Computed values

## Cd$_{2}$YCP (#99)
PBEsol results
average DOS within approximately ±0.2 eV of the Fermi level: 0.163 states/eV per atom

## antiperovskite Mn$_{3}$InC (#221)
WC results
average DOS within approximately ±0.2 eV of the Fermi level: 0.854 states/eV per atom
electron spin polarization in an energy window around E$_{F}$: -35.99 %
maximum atom-resolved spin moment: 1.464 μB

## WTi$_{3}$CN$_{3}$ (#156), +1.5% uniaxial strain parallel to [11-20]
PBEsol results
average DOS within approximately ±0.2 eV of the Fermi level: 0.685 states/eV per atom

## B1 InN
RPBE results
remark: doubtful
average DOS within approximately ±0.2 eV of the Fermi level: 0.025 states/eV per atom

## tetragonal Mo$_{2}$N, -0.75% uniaxial strain parallel to [100]
rev-vdW-DF2 results
average DOS within approximately ±0.2 eV of the Fermi level: 0.667 states/eV per atom

## WTa$_{2}$ (#139), fixed WMo$_{2}$ cell
PW91 results
average DOS within approximately ±0.2 eV of the Fermi level: 0.836 states/eV per atom
average v$_{F}$: 6.010 10⁵ m/s

## Zr3VCN3 (Amm2)
WC results
average DOS within approximately ±0.2 eV of the Fermi level: 0.400 states/eV per atom
electron spin polarization in an energy window around E$_{F}$: 8.61 %
maximum atom-resolved spin moment: 0.581 μB

## TiVCSn (#156), fixed GaVCSn cell
PBE results
average DOS within approximately ±0.2 eV of the Fermi level: 0.907 states/eV per atom
average v$_{F}$: 1.897 10⁵ m/s

## ordered Hf$_{0.4}$Ti$_{0.6}$N (#12), under biaxial strain of +1% in the (001) plane
PBEsol results
average DOS within approximately ±0.2 eV of the Fermi level: 0.401 states/eV per atom
strain energy per atom: 3.554 meV atom⁻¹
mean in-plane normal stress in the tension-positive convention: 5.721 GPa

## TiNbGe$_{2}$Si$_{2}$ (#22), +2% uniaxial strain parallel to [010]
PBE results
average DOS within approximately ±0.2 eV of the Fermi level: 0.293 states/eV per atom
strain energy per atom: 4.816 meV atom⁻¹
uniaxial stress σ (positive in tension): 4.684 GPa

## MnFeNi$_{6}$ (#123), under biaxial strain of +1% in the (001) plane
PBE results
average DOS within approximately ±0.2 eV of the Fermi level: 0.722 states/eV per atom
electron spin polarization in an energy window around E$_{F}$: -43.13 %
maximum atom-resolved spin moment: 3.381 μB
strain energy per atom: 1.494 meV atom⁻¹
mean in-plane normal stress in the tension-positive convention: 2.236 GPa

## PtCoB$_{2}$ (#119), under biaxial strain of +0.5% in the (001) plane
LDA results
average DOS within approximately ±0.2 eV of the Fermi level: 0.270 states/eV per atom